Task: estimate the HSE06 ΔSCF on r²SCAN+rVV10 geometries result for a surface Zr atom (bonded to 6 O, and to F of the adsorbate; 1.1 Å below the adsorbate-free surface's top heavy atom) beside intact adsorbed CHF3 on bare monoclinic ZrO2(-111) (coverage 0.75 per nm²) (remark: its lab check passed, but had no case like this; its calibration, in a metal, may not carry over; less sure for a transition metal in a compound).
Answer: Zr 3d5/2 core ionization energy (relative to the vacuum level of the surface with no adsorbate, calibrated using one experimental peak) 186.99 eV